Simulation summary

r²SCAN predicts that CaMg4Pt2 in P42/mnm has a distance between the nearest magnesium and platinum atoms of 2.69 Å and a distance between the nearest calcium and platinum atoms of 3.09 Å.

r²SCAN gives CaIn$_{5}$Al in P4/mmm, #123 a distance between the nearest indium and aluminum atoms of 2.89 Å, a closest In–In contact distance of 3.14 Å and a distance between the nearest calcium and indium atoms of 3.29 Å.